Computed values

According to DFT (r2SCAN), an O atom (bonded to 4 In; 3.50 Å from the defect) at interstitial H (charge +1; as a hydroxyl; nearest metals In at 2.6 Å, In at 2.7 Å, In at 2.7 Å, In at 2.8 Å and In at 2.8 Å) in amorphous In-Zn oxide (In:Zn = 5:1) (remark: such values missed their lab check; a learned potential made the glass) has a ¹⁷O NMR quadrupolar coupling parameter C_Q of -2.52 MHz and an EFG asymmetry parameter η of 0.31.

According to HSE06 ΔSCF on r2SCAN+rVV10 geometries, a Ga atom (in C2H6Ga; bonded to 2 C, and to As of the surface) of reacted GaMe3 (split into C2H6Ga (on As) and CH3 (on Ga)) on clean In₀.₅Ga₀.₅As(110) (areal coverage of 0.69 per square nanometer) (remark: its lab check passed, but had no case like this; the alloy is an ordered stand-in; other products may be lower) has a Ga 2p3/2 CLS relative to the substrate component of 0.50 eV.